First-principles data

We ran r²SCAN+rVV10 on SrCaN (space group P21/m) and found that its ε_2 at 0.5 eV excluding the intraband (Drude) term is 0.24, its ε_2 at 0.75 eV excluding the intraband (Drude) term is 0.15, its ε_2 at 1 eV excluding the intraband (Drude) term is 0.17, its ε_2 at 1.25 eV excluding the intraband (Drude) term is 0.16, its ε_2 at 1.5 eV excluding the intraband (Drude) term is 0.30 and its ε_2 at 2 eV excluding the intraband (Drude) term is 3.2.

We ran r2SCAN on BaLa2Ti3O10 (space group Cmcm) and found that its first-order pressure coefficient of the electronic gap is -3.3 meV/GPa, its calculated change in band gap per unit volumetric strain is 0.43 eV, its calculated rate of change of the minimum vertical gap with the natural logarithm of volume is 0.67 eV and its bulk modulus is 132 GPa.

When SrPtGe2 (space group R-3m) is calculated with r2SCAN, the σ_abs/V for a small spherical nanoparticle in water at λ = 400–700 nm is 20 μm²/μm³ and the σ_abs/V for a small spherical nanoparticle in water at λ = 700–1350 nm is 7.9 μm²/μm³.

We ran r2SCAN on CaYPd2P2 (space group P-3m1) and found that its unscreened intraband plasma energy is 4.04 eV, its minimum principal-axis bare plasma energy ħω_p,min is 0.65 eV, its lowest plasmon energy ħω_pl is 16.35 eV, its solar energy absorption of an opaque layer is 51 %, its T_vis of a 10 nm film is 38 % and its width of the hyperbolic region is 0.89 eV.

We ran r²SCAN+rVV10 shifted to the HSE06 gap on Tl2HfI4Br2 (space group C2/m) and found that its n (λ = 589 nm, E at 22° to a) is 2.39, its real part of the refractive index for E ∥ b at 589 nm is 2.45 and its refractive index at 17° from [001] at a wavelength of 589 nm is 2.50.

When LiLa4CoO8 (space group Cmmm) is calculated with r²SCAN+U, the La 5d orbital occupancy per atom is 1.2, the barycentre of the filled part of the La 5d band referenced to the valence band edge E_v is -2.58 eV, the La 4f orbital occupancy per atom is 0.2, the barycentre of the filled part of the La 4f band referenced to the valence band edge E_v is -1.72 eV, the Co 3d orbital occupancy per atom is 7.0 and the barycentre of the filled part of the Co 3d band referenced to the valence band edge E_v is -2.93 eV.

We ran r²SCAN shifted to the HSE06 gap on Rb2RhBr2F4 (space group I4/mmm) and found that its static refractive index n(0) is 1.82, its high-frequency dielectric constant ε_∞ is 3.30, its n at 589 nm is 1.90, its static electronic birefringence is 0.377, its birefringence Δn at 589 nm is 0.477 and its direct absorption onset at α = 1 μm⁻¹ is 3.66 eV.

When YNpBr6 (space group C2) is calculated with r²SCAN+rVV10, the Np magnetic moment is 3.75 Bohr magnetons.

We ran r²SCAN shifted to the HSE06 gap on RbMgPdF6 (space group Imma) and found that its static refractive index n(0) is 1.60, its high-frequency dielectric constant ε_∞ is 2.57, its n at 589 nm is 1.67, its static electronic birefringence is 0.165, its birefringence Δn at 589 nm is 0.283 and its Abbe's number is 8.8.

We ran r²SCAN+U+rVV10 shifted to the HSE06 gap on Na3MoCl6 (space group P-31c) and found that its n_o(589 nm) is 1.78 and its index of refraction for c-polarized light (589 nm) is 1.79. In the lab, it shows a refractive index of 1.646 (single crystal, least principal value, grain section value).

We ran r2SCAN on HfMnAs2 (space group P-3m1) and found that its Re ε_r at 633 nm wavelength is -1.2 and its imaginary permittivity ε″ at 633 nm is 16.

When Na3AmBr6 (space group R3) is calculated with r²SCAN+rVV10, the conduction-band density-of-states effective mass is 12 m_e, the electron effective density of states (Nc) at room temperature is 1.1e+21 cm^-3, the CB1–CB2 separation within the CBM spin channel is 3.55 eV, the energy of the opposite-spin conduction band minimum above the CBM is 2.64 eV, the valence-band hole effective mass is 9.1 m_e and the valence-band density-of-states effective mass is 4.9 m_e.

We ran r²SCAN+rVV10 on Hg2InBr (space group Cmcm) and found that its width of the hyperbolic region is 0.29 eV and its avg. Im ε_inter for λ from 800 to 2500 nm is 1.5.

We ran r2SCAN on YNi2Ge (space group R-3m) and found that its Re ε_r at 633 nm wavelength is -6.7 and its imaginary permittivity ε″ at 633 nm is 14.

We ran r2SCAN on ordered Ba0.5Ca0.5CuZn (space group P-3m1) and found that its elastic stiffness constant C11 is 68.2 GPa, its elastic stiffness constant C12 is 40.6 GPa, its elastic stiffness constant C13 is 39.0 GPa, its elastic stiffness constant C33 is 39.2 GPa, its elastic stiffness constant C44 is 9.1 GPa and its elastic stiffness constant C14 is 1.0 GPa.

When Ba2Pd(PO4)2 (space group C2/m) is calculated with r2SCAN, the energy spacing of the two uppermost valence bands is 0.15 eV.